Calculations on Pd4Mo in #166 ((0001) biaxial strain, ε = -1.5%) with DFT-r2SCAN yield a density of states within about 0.2 eV of the Fermi level of 1.223 states/eV per atom, an energy relative to the unstrained cell of 8.998 meV/atom and a mean in-plane stress, positive in tension of -6.751 GPa.

With DFT-r2SCAN, we obtain for Ba4K4AsP3 in #215 a highest zone-centre vibration of the computed cell of 201.3 cm⁻¹ and an energy of mixing from KBaP and KBaAs in the F-43m structure of 1.078 meV/atom.

Calculations on YHBr2 in #194 with rVV10 yield a bulk modulus of 31 GPa.

Calculations on Bi2Au2CaBa in #12 with DFT-HSE06 yield a calculated band gap of 0.00 eV.

Calculations on Sc2SSe2 in #71 (at 2 GPa) with DFT-HSE06 yield a calculated smallest direct gap of 1.829 eV.

Calculations on AlCuNb in #194 with DFT-r2SCAN yield a volume of 15.0 Å³/atom.

Calculations on Y3AgZn2 in P4/mmm with AM05 yield a volume of 22.2 Å³/atom.

With DFT-PBEsol, we obtain for chalcopyrite ZnGeSb2 in #122 ((001) biaxial strain, ε = -1.5%) a lowest optical phonon at the zone centre (negative if imaginary) of 46.38 cm⁻¹.

With DFT-HSE06, we obtain for CuAgLa2 in #123 an elastic constant C13 of 38.59 GPa, an elastic constant C33 of 68.37 GPa, an elastic constant C44 of 22.27 GPa, a Poisson's ratio (Hill average) of 0.314, a longitudinal speed of sound in a polycrystal of 3.358 km/s and a transverse speed of sound in a polycrystal of 1.749 km/s.

Calculations on InSbSeTe2 in #12 (+2% [010] uniaxial strain) with BEEF-vdW yield an energy relative to the unstrained cell of 1.745 meV/atom and a uniaxial stress, positive in tension of 0.849 GPa.

With MACE-MPA-0 (machine-learned potential), we obtain for Zr2As2O in #12 a lowest optical phonon at the zone centre (negative if imaginary) of 69.92 cm⁻¹.

With DFT-r2SCAN, we obtain for GaInBa6O10 in #121 (under biaxial strain of +3% in the (001) plane, other dimensions fixed) a lowest optical phonon at the zone centre (negative if imaginary) of -74.23 cm⁻¹.

With DFT-PBEsol, we obtain for Mg3TeS2 in #36 a transverse speed of sound in a polycrystal of 2.289 km/s and an elastic Debye temperature of 260.4 K.

Calculations on NbO in #129 (keeping the VO lattice) with PBEsol+DMFT yield a largest lasting moment of a d shell in the paramagnet of 0.053 μB, a largest instantaneous moment of a d shell of 1.518 μB and a mass enhancement of the quasiparticles of 1.083.

Calculations on Mo2PbBaO6 in #225 with MS0 yield a density of states within about 0.4 eV of the Fermi level of 0.403 states/eV per atom.

With DFT-PBEsol, we obtain for In4AsBi3 in #215 a lowest optical phonon at the zone centre (negative if imaginary) of 23.34 cm⁻¹.

Calculations on Ge3Si in #51 ((010) biaxial strain, ε = -3%) with DFT-r2SCAN yield a volume of 21.0 Å³/atom.

With DFT-r2SCAN, we obtain for CoVSi in #186 a formation energy of -0.47 eV/atom.

With DFT-r2SCAN, we obtain for ZnCdSSe in #160 (remark: without LO-TO splitting) a highest zone-center phonon of 331 cm-1.

Calculations on MgPb4S5 in #166 with DFT (LDA) (remark: doubtful: it includes the strain energy of another functional's geometry) yield a formation energy of -0.78 eV/atom.

With DFT-r2SCAN, we obtain for Pt2RhMo3 in #123 a calculated band gap of 0.00 eV.

Calculations on Mn2RhGe in P4/mmm with DFT-r2SCAN yield a density of 8.361 g/cm³, a mean distance to the nearest neighbour of 2.715 Å, a lattice constant a of 3.845 Å, a lattice constant c of 3.834 Å and a mean distance from the Rh site to its 12 nearest neighbours of 2.716 Å.

Calculations on SnSbAs2 in #8 with DFT-PBEsol yield a lattice constant a of 7.224 Å, a lattice constant b of 4.055 Å, a lattice constant c of 7.146 Å, a density of 6.695 g/cm³, a mean distance to the nearest neighbour of 2.712 Å and a β of the conventional cell of 112.4 °.

With r²SCANh, we obtain for K2Ca2PAs in P4mm a calculated smallest direct gap of 2.583 eV.

Calculations on Na5AuO2Te in P4/mmm with DFT-r2SCAN yield an electron effective mass of 0.79 m_e.

Calculations on Ni4ZrHf2Sb4 in #121 with N12 yield a hole mass (harmonic mean over directions) of 0.597 m_e.

Calculations on PtRh3Ir2Ti2 in #69 with BLYP (remark: doubtful: it includes the strain energy of another functional's geometry) yield a formation energy of -0.66 eV/atom.

With DFT-r2SCAN, we obtain for AgHg3 in #65 a density of 13.19 g/cm³, a mean distance to the nearest neighbour of 2.922 Å, a lattice constant a of 5.845 Å, a lattice constant b of 7.750 Å, a lattice constant c of 3.944 Å and a mean distance from the Hg site to its 12 nearest neighbours of 3.218 Å.

With DFT-r2SCAN, we obtain for Co4Pt2Ni2Al3Si in Fmm2 (remark: doubtful: the cell isn't fully relaxed) a formation energy of -0.09 eV/atom.

With LAK, we obtain for ScCaS2 in #123 a formation energy of -2.15 eV/atom.

With PET-OMat-S (machine-learned potential), we obtain for Li2KSb in #225 a formation energy of -0.49 eV/atom.

With DFT-PBEsol, we obtain for Zn3Mg2SSe4 in #160 an elastic constant C13 of 37.26 GPa, an elastic constant C33 of 103.1 GPa, an elastic constant C44 of 17.55 GPa, a Poisson's ratio (Hill average) of 0.334, a longitudinal speed of sound in a polycrystal of 4.561 km/s and a transverse speed of sound in a polycrystal of 2.278 km/s.